DFT results

r2SCAN+rVV10 with HSE06 band edges gives the monoclinic CoGe(100)/tetragonal CuBSe2(110) contact (remark: this method failed a lab check: a barrier's change between two metals on one substrate) an n-type barrier height of 1.23 eV and a p-type barrier height of 1.11 eV. r2SCAN with hybrid band edges gives 4H-SiC covered by a-Ta0.9Al0.1O2.06N0.23 (remark: a learned potential made the glass; this method failed a lab check: barrier for electrons) a CBM of Ta0.9Al0.1O2.06N0.23 relative to 4H-SiC of 0.055 eV. r2SCAN with HSE06 band edges gives VRh on Si(111) (remark: this method failed its lab check) an n-type barrier height of 0.41 eV and a p-type barrier height of 0.71 eV. r2SCAN+rVV10 with HSE06 band edges gives 1L-phosphorene on a Tl(0001) electrode (remark: this method failed a lab check: a barrier's change between two contacts, against spectra) an n-type barrier height of 0.29 eV and a p-type barrier height of 1.227 eV. r2SCAN with HSE06 band edges predicts that Hf5Ge3 on 6H-SiC(000-1) (remark: this method failed its lab check) has an n-type barrier height of 0.93 eV and a p-type barrier height of 1.98 eV. r2SCAN+rVV10 with HSE06 band edges predicts that 1L-SnS on a Rh(100) electrode (remark: the sheet didn't stay whole; this method failed a lab check: a barrier's change between two contacts, against spectra) has an n-type barrier height of 0.576 eV and a p-type barrier height of 1.562 eV. r2SCAN with HSE06 band edges predicts that RuZn3 on AlP(001) (remark: this method failed its lab check) has an n-type barrier height of 0.63 eV and a p-type barrier height of 1.63 eV. r2SCAN+rVV10 with HSE06 band edges gives Au(001) deposited on 4H-type SiC(10−10) an n-type barrier height of 1.77 eV. Experiment gives Au on SiC (6H) a Schottky barrier for electrons of 1.4 eV (single crystal, (0001) face, n-type, ex-situ cleaned, XPS). r2SCAN with HSE06 band edges gives Tb on CdSe(0001) (remark: this method failed a lab check: a barrier's change between two contacts on one III–V crystal; this method failed a lab check: a barrier's change between two nitrides or other such compounds on Si or Ge; 4f levels left out) an n-type barrier height of -0.55 eV and a p-type barrier height of 1.96 eV. r2SCAN with HSE06 band edges gives the HfGa2–6H-SiC(000-1) interface (remark: this method failed its lab check) an n-type barrier height of 1.27 eV and a p-type barrier height of 1.63 eV. r2SCAN with HSE06 band edges predicts that the NiB–CdTe(110) interface (remark: this method failed its lab check) has an n-type barrier height of 0.10 eV and a p-type barrier height of 1.15 eV. r2SCAN with hybrid band edges gives Si covered by a-Hf0.7Al0.3O1.35N0.34 (remark: a learned potential made the glass; this method failed its lab check) a CBM of Hf0.7Al0.3O1.35N0.34 relative to Si of 1.181 eV and a VBM of Si relative to Hf0.7Al0.3O1.35N0.34 of 2.602 eV. r2SCAN with hybrid band edges gives amorphous Ta0.9Ga0.1O2.4 on 4H-SiC (remark: a learned potential made the glass; this method failed a lab check: barrier for electrons) a CBM of Ta0.9Ga0.1O2.4 relative to 4H-SiC of 0.277 eV. r2SCAN with hybrid band edges gives GaN covered by a-Sc0.9Lu0.1O1.5 (remark: a learned potential made the glass; this method failed a lab check: barrier for electrons) a CBM of Sc0.9Lu0.1O1.5 relative to GaN of 1.817 eV. r2SCAN+rVV10 with HSE06 band edges predicts that 1L-phosphorene on a Sc(10-10) electrode (remark: the sheet didn't stay whole; this method failed a lab check: a barrier's change between two contacts, against spectra) has an n-type barrier height of 1.054 eV and a p-type barrier height of 0.464 eV. r2SCAN with HSE06 band edges predicts that the La–F-terminated diamond(001) interface (remark: this method failed its lab check) has an n-type barrier height of 0.36 eV and a p-type barrier height of 4.94 eV.